Simulation summary

HSE06 on r2SCAN geometries gives an O atom (bonded to 3 In and 1 Zn; 2.73 Å from the defect) at an O vacancy holding two H (charge +2; as one H on metal and a hydroxyl; the missing O was bonded to 3 In; nearest metals In at 2.0 Å, In at 2.1 Å, In at 2.3 Å, Zn at 3.1 Å and In at 3.2 Å) in InGaZnO₄ in the amorphous phase (remark: such values missed their lab check; a learned potential made the glass) a ¹⁷O C_Q of -2.33 MHz.
LAK on r2SCAN geometries predicts that an O atom (bonded to 1 In, 1 Ga and 2 Zn; 3.97 Å from the defect) at an O vacancy (charge +2; the missing O was bonded to 1 In, 1 Ga and 1 Zn; nearest metals Zn at 2.4 Å, In at 2.9 Å, Ga at 3.2 Å, Ga at 3.3 Å and Ga at 3.4 Å) in amorphous 1:3:2 indium-gallium-zinc oxide (remark: such values missed their lab check; a learned potential made the glass) has a ¹⁷O C_Q of -2.10 MHz.
HSE06 on r2SCAN geometries predicts that an O atom (bonded to 2 In and 1 Ga; 3.47 Å from the defect) at an O vacancy (charge 0; the missing O was bonded to 2 In and 1 Ga; nearest metals In at 1.5 Å, In at 1.8 Å, Ga at 1.9 Å, Ga at 3.5 Å and In at 3.6 Å) in a-InGaO (In:Ga = 2:1) (remark: such values missed their lab check; a learned potential made the glass) has a ¹⁷O C_Q of 6.05 MHz.
HSE06 on r2SCAN geometries predicts that an O atom (bonded to 4 In at 2.11 to 2.37 Å) in In₂O₃ in the amorphous phase (defect-free, quenched sample 2) (remark: such values missed their lab check; a learned potential made the glass) has a ¹⁷O C_Q of 1.97 MHz.
r2SCAN gives an O atom (bonded to 1 In and 2 Ga; to 2 In and 2 Ga without the defect; 2.99 Å from the defect) at interstitial H (charge -1; as a hydroxyl; nearest metals Ga at 2.4 Å, Ga at 2.5 Å, Ga at 2.5 Å, Ga at 2.8 Å and In at 2.9 Å) in amorphous In-Ga oxide (In:Ga = 1:1) (remark: such values missed their lab check; a learned potential made the glass; it may ionize in a larger cell; metals trap two of the electrons, and in HSE06 such forms are almost never as stable as charge +1; includes a lasting rearrangement of the glass) a ¹⁷O C_Q of 4.65 MHz and an EFG asymmetry parameter η of 0.64.
HSE06 on r2SCAN geometries gives an O atom (bonded to 3 In; 3.77 Å from the defect) at an O vacancy (charge 0; the missing O was bonded to 2 In and 1 Zn; nearest metals Zn at 1.7 Å, In at 1.7 Å, In at 2.1 Å, In at 3.2 Å and In at 3.4 Å) in a-InZnO (In:Zn = 1:1) (remark: such values missed their lab check; a learned potential made the glass) a ¹⁷O C_Q of 5.67 MHz.
HSE06 on r2SCAN geometries gives an O atom (bonded to 3 In; to 4 In without the defect; 3.20 Å from the defect) at an O vacancy holding one H (charge +1; as H on metal; the missing O was bonded to 3 In and 1 Ga; nearest metals In at 1.9 Å, In at 2.5 Å, In at 2.6 Å, Ga at 2.7 Å and Zn at 3.0 Å) in amorphous In-Ga-Zn oxide (In:Ga:Zn = 1:2:1) (remark: such values missed their lab check; a learned potential made the glass; includes a lasting rearrangement of the glass) a ¹⁷O C_Q of 3.46 MHz.
r2SCAN predicts that an O atom (bonded to 2 In, 1 Ga and 1 Zn; 3.90 Å from the defect) at an O vacancy holding one H (charge -1; as H on metal; the missing O was bonded to 3 In and 1 Zn; nearest metals In at 1.7 Å, Zn at 2.1 Å, In at 2.5 Å, In at 2.6 Å and In at 3.4 Å) in amorphous 5:1:3 indium-gallium-zinc oxide (remark: such values missed their lab check; a learned potential made the glass; it may ionize in a larger cell; metals trap two of the electrons, and in HSE06 such forms are almost never as stable as charge +1) has a ¹⁷O C_Q of -3.09 MHz and an EFG asymmetry parameter η of 0.69.
LAK on r2SCAN geometries predicts that an O atom (bonded to 2 In and 1 Ga; 3.91 Å from the defect) at interstitial H (charge -1; as H on metal; nearest metals In at 1.9 Å, In at 2.1 Å, In at 3.0 Å, Zn at 3.3 Å and Ga at 3.6 Å) in amorphous In-Ga-Zn oxide (In:Ga:Zn = 4:2:3) (remark: such values missed their lab check; a learned potential made the glass; usually not the lowest form at this charge) has a ¹⁷O C_Q of 4.27 MHz.
HSE06 on r2SCAN geometries gives an O atom (bonded to 1 Ga and 3 Zn at 1.90 to 2.02 Å) in amorphous 1:3:6 indium-gallium-zinc oxide (defect-free, quenched sample 4) (remark: such values missed their lab check; a learned potential made the glass) a ¹⁷O C_Q of -2.54 MHz.
HSE06 on r2SCAN geometries predicts that an O atom (bonded to 1 In, 2 Ga and 1 Zn; 2.53 Å from the defect) at interstitial H (charge +1; as a hydroxyl; nearest metals Zn at 2.4 Å, In at 2.5 Å, Ga at 2.5 Å, Ga at 2.5 Å and Zn at 2.6 Å) in amorphous 2:1:2 indium-gallium-zinc oxide (remark: such values missed their lab check; a learned potential made the glass) has a ¹⁷O C_Q of -3.89 MHz.
LAK on r2SCAN geometries predicts that an O atom (bonded to 2 In, 1 Ga and 1 Zn; 2.97 Å from the defect) at an O vacancy (charge 0; the missing O was bonded to 1 In, 1 Ga and 2 Zn; nearest metals In at 1.5 Å, Zn at 2.2 Å, Zn at 2.3 Å, Ga at 2.7 Å and Zn at 3.5 Å) in amorphous 1:1:2 indium-gallium-zinc oxide (remark: such values missed their lab check; a learned potential made the glass) has a ¹⁷O C_Q of -3.84 MHz.